DFT results

r²SCAN predicts that the (10-1) surface of KSbP2S6 (P21) has an ionization energy of 6.27 eV. r²SCAN gives the (111̄) facet of YGeO₂(AsO₄) (P2₁/m) a γ_surf of 0.81 J m⁻². r²SCAN predicts that Zn₂AuInTe₄ (I4̄2m) has a shear elastic modulus of 20 GPa and a Young's modulus E of 53 GPa. GGA-PBEsol predicts that Sc₂NbMo₂C₄H (R3m) has a magnetic moment of 0.00 μ_B/atom.